Computed values

With vdW-DF2, we obtain for W incorporated on the Mo sublattice in Mo<sub>2</sub>VCsO<sub>8</sub> (P-3) (1 in 6) (remark: doubtful: it includes the strain energy of another functional's geometry) a ΔE<sub>sub</sub> of -0.65 eV.
With DFT-PBEsol, we obtain for Ga incorporated on the Hg sublattice (5-fold site) in HgTeO<sub>3</sub> (mercury(II) tellurite) (P-1) (1 in 8) (remark: doubtful: two programs disagree under PBEsol) a ΔE<sub>sub</sub> of -1.91 eV.